Y2RuNiZn in #44, (001)-plane biaxial strain: -1% | r²SCAN+rVV10 | cell volume per atom: 18.7 Å^3/atom